Simulation summary

r²SCAN+rVV10 gives originally adsorbate-free Ge(100) with buckled dimer rows in p(2×2) order, with 0.8 O nm⁻² added by adsorption (in-plane supercell area: 1.28 nm2) (remark: a rebuilt layer, which a real surface needn't reach; from a provisional projection) a back-bond strength as mean ICOHP before modification, Ge–Ge bonds that stay intact at surface Ge bonding to 1 added O of -4.96 eV and a final-state average ICOHP of the unbroken back bonds to Ge of surface Ge atoms having 1 added O neighbors of -4.77 eV.